Within r²SCAN on HSE06 geometries, Ge on Si's site next to interstitial Co in diamond cubic Si (Fd-3m) (charge +1, spin 1, about C2v symmetry, nucleus: Si with 4 Si at 2.35 to 2.36 Å, 4.52 Å from the atom with the most spin, mean of 4 alike) is found to have a net spin on the atom (in its Voronoi cell) of 0.009 electrons.
The C interstitial in baddeleyite-type HfO$_2$ (charge +1, spin 1/2, about C1 symmetry, nucleus: Hf with 7 O at 2.03 to 2.22 Å, 3.0 Å from the atom with the most spin) was studied in DFT-HSE06, where its net spin on the atom (in its Voronoi cell) equals 0.013 electrons, its net s spin on the atom (in its PAW sphere) equals 0.001 electrons, its net p spin on the atom (in its PAW sphere) equals 0.001 electrons and its net d spin on the atom (in its PAW sphere) equals 0.012 electrons.
Within PBEsol on HSE06 geometries, the C vacancy adjacent to antisite Si on the C sublattice in 4H-SiC (4H polytype, charge +1, spin 1/2, on the quasi-cubic site of C and the quasi-cubic site of C, about C1 symmetry, nucleus: Si with 3 C at 1.87 to 1.92 Å and 1 Si at 2.56 Å, 3.3 Å from the atom with the most spin) is found to have a net spin on the atom (in its Voronoi cell) of 0.062 electrons.